r2SCAN predicts that Mg5Ga2Bi in I4/mcm has a spectral position of the reflectivity minimum of 670 nm and a reflectance at the dip minimum of 60 %. r2SCAN predicts that AuAgSrBa in Amm2 has a spectral position of the reflectivity minimum of 480 nm and a reflectance at the dip minimum of 45 %. r2SCAN predicts that ZnPt₂RhMg₂Y₃ in Amm2 has a spectral position of the reflectivity minimum of 520 nm and a reflectance at the dip minimum of 44 %. r2SCAN gives NiTi₆Te₂ in P6̄2m a spectral position of the reflectivity minimum of 520 nm and a reflectance at the dip minimum of 48 %. r2SCAN gives Zn₄Ag₂Ca in I4/mmm a spectral position of the reflectivity minimum of 570 nm and a reflectance at the dip minimum of 48 %. r2SCAN gives InCuAg₂ in I4̄m2 a spectral position of the reflectivity minimum of 450 nm and a reflectance at the dip minimum of 59 %. r2SCAN gives Ga₂Ag₂Mg₂Ba in R3̄m a spectral position of the reflectivity minimum of 550 nm and a reflectance at the dip minimum of 38 %. r2SCAN gives TiInSe₂ in R3m a spectral position of the reflectivity minimum of 470 nm and a reflectance at the dip minimum of 33 %. r2SCAN predicts that Ga₃PdNi₂ in P4/mmm has a spectral position of the reflectivity minimum of 650 nm and a reflectance at the dip minimum of 38 %. r2SCAN predicts that Zn₃ZrMg₂ in P4/mmm has a spectral position of the reflectivity minimum of 420 nm and a reflectance at the dip minimum of 58 %. r2SCAN gives In₂Ag₅Mg in I4/mmm a spectral position of the reflectivity minimum of 460 nm and a reflectance at the dip minimum of 62 %. r2SCAN gives LuRhAl in Pnma a spectral position of the reflectivity minimum of 560 nm and a reflectance at the dip minimum of 50 %. r2SCAN+rVV10 predicts that La₆Sb₃P₂Se in C2/m has a spectral position of the reflectivity minimum of 570 nm and a reflectance at the dip minimum of 30 %. r2SCAN predicts that RhCaPN in P4/nmm has a spectral position of the reflectivity minimum of 630 nm and a reflectance at the dip minimum of 20 %. r2SCAN predicts that antiperovskite TlTi₃N has a spectral position of the reflectivity minimum of 670 nm and a reflectance at the dip minimum of 43 %. r2SCAN gives Zn₃Ni₄Ti in Pmma a spectral position of the reflectivity minimum of 400 nm and a reflectance at the dip minimum of 51 %.